Crystal; Space group; System; Method; Remark; Result; expt.
hexagonal WSi2; P6_222, No. 180; vanadium-on-tungsten substitution, 1 out of 9; DFT-r2SCAN; -; "lattice constant a 4.586 Å; lattice parameter c 6.543 Å; average bond length at the dopant site (10 nearest neighbors) 2.578 Å; ΔV_atom/V_atom -0.690 %"; -
ZnCuSe2; R3m, No. 160; -; DFT-PBEsol; -; "lattice constant a 3.892 Å; lattice parameter c 19.25 Å; theoretical density 5.660 g/cm3; average nearest-neighbor distance ⟨dNN⟩ 2.381 Å; smallest interatomic separation 2.362 Å"; -
Ti2RbCP; P4mm, No. 99; -; DFT-PBEsol; -; "lattice constant a 4.039 Å; lattice parameter c 6.921 Å; theoretical density 3.297 g/cm3; average nearest-neighbor distance ⟨dNN⟩ 2.340 Å; mean shortest distance from Rb to any other atom 3.004 Å"; -
BaSrTi2O6; Pm; N substituting for O (site 4 of 4), 1 in 18; DFT-PBEsol; -; "lattice constant a 3.911 Å; b 7.875 Å; lattice parameter c 4.023 Å; average bond length at the dopant site (2 nearest neighbors) 2.029 Å; ΔV_atom/V_atom 1.002 %"; -
ZrSSe; C2/m; -; r2SCAN+D3(BJ); -; "lattice constant a 13.60 Å; b 3.730 Å; lattice parameter c 6.449 Å"; -
fluorite-type CrH2; -; zirconium-on-chromium substitution, 1 out of 8; DFT-PBE; not the ground state; "lattice constant a 4.210 Å; average bond length at the dopant site (8 nearest neighbors) 2.015 Å; ΔV_atom/V_atom 7.362 %"; -
GeSi8C3; P3m1; -; DFT-PBEsol; -; "lattice constant a 3.392 Å; lattice parameter c 17.82 Å"; -
SrCaTi2O6; I-42m; Cl substituting for O (site 2 of 2), 16.7% Cl; DFT-PBEsol; -; "lattice constant a 5.504 Å; lattice parameter c 8.940 Å; average bond length at the dopant site (2 nearest neighbors) 2.524 Å; ΔV_atom/V_atom 18.33 %"; -
Al3Cu4Ag3; P3m1, No. 156; platinum-on-copper substitution (site 3 of 4), 6.25% Pt substitution; DFT-r2SCAN; -; "lattice constant a 2.805 Å; lattice parameter c 21.29 Å; average bond length at the dopant site (12 nearest neighbors) 2.751 Å; ΔV_atom/V_atom 0.623 %"; -
SnSi7; P-43m, No. 215; -; DFT-PBE; -; lattice constant a 5.611 Å; -
Ta4HfC5; C2/m, No. 12; -; DFT-PBEsol; -; "lattice constant a 10.49 Å; b 3.163 Å; lattice parameter c 7.751 Å"; -
Ti4GeSi7; C2, No. 5; aluminum-on-silicon substitution (site 4 of 5), 4.76% Al substitution; DFT-PBEsol; -; "lattice constant a 4.799 Å; b 8.240 Å; lattice parameter c 8.554 Å; average bond length at the dopant site (10 nearest neighbors) 2.692 Å; ΔV_atom/V_atom 0.797 %"; -
CaIrSi3; I4mm; Ga substituting for Si (5-fold site), 1 in 15; DFT-PBE; -; "lattice constant a 4.233 Å; lattice parameter c 9.923 Å; average bond length at the dopant site (5 nearest neighbors) 2.656 Å; ΔV_atom/V_atom 1.020 %"; -
SnPb4Se5; R-3m, No. 166; bismuth-on-selenium substitution (site 2 of 3), 20% Bi substitution; DFT-PBE; -; "lattice constant a 4.333 Å; lattice parameter c 56.53 Å; average bond length at the dopant site (6 nearest neighbors) 3.338 Å; ΔV_atom/V_atom 3.494 %"; -
tetragonal HfSrO3; I4/mcm, No. 140; -; DFT-r2SCAN; -; "lattice constant a 5.733 Å; lattice parameter c 8.268 Å; theoretical density 7.678 g/cm3; average nearest-neighbor distance ⟨dNN⟩ 2.178 Å; average nearest-neighbor distance around Hf (CN = 6) 2.068 Å"; HfSrO3 (orthorhombic perovskite, Pnma): density 7.6 g/cm³
Mg2Cs2Br3I3; P-6m2, No. 187; -; DFT-PBEsol; -; "lattice constant a 7.940 Å; lattice parameter c 6.724 Å"; -
fcc Al; -; silver substitutional, 1 out of 27; DFT-r2SCAN; -; "lattice constant a 3.995 Å; average bond length at the dopant site (12 nearest neighbors) 2.832 Å; ΔV_atom/V_atom 0.399 %"; -
PtNi3Si4; Amm2; -; DFT-PBEsol; -; "lattice constant a 3.341 Å; b 6.079 Å; lattice parameter c 9.523 Å"; -
TiMo; Pm-3m, No. 221; -; DFT-PBEsol; -; lattice constant a 3.125 Å; -
AuBr; -; freestanding sheet; DFT-PBEsol; -; "lattice constant a 5.756 Å; b 5.885 Å; height difference Δz between the highest and lowest atoms 4.010 Å"; -
HgCd2S3; P3m1, No. 156; biaxially strained by -1% in the (0001) plane ({111} in cubic notation); DFT-PBE; -; "lattice constant a 4.171 Å; lattice parameter c 10.39 Å"; -
W2S3Se; P3m1, No. 156; vanadium-on-tungsten substitution (site 2 of 4), 25% V substitution; PBE+D3(BJ); -; "lattice constant a 3.181 Å; lattice parameter c 24.33 Å; average bond length at the dopant site (6 nearest neighbors) 2.403 Å; ΔV_atom/V_atom -1.201 %"; -
BN; -; freestanding sheet, with +1.6% equibiaxial strain applied in the sheet plane; DFT-PBEsol; -; "lattice constant a 2.544 Å; height difference Δz between the highest and lowest atoms 0.000 Å"; -
InAlP2; P3m1; Pb substituting for In, 25% Pb; DFT-PBEsol; -; "lattice constant a 4.016 Å; lattice parameter c 6.673 Å; average bond length at the dopant site (4 nearest neighbors) 2.655 Å; ΔV_atom/V_atom 2.204 %"; -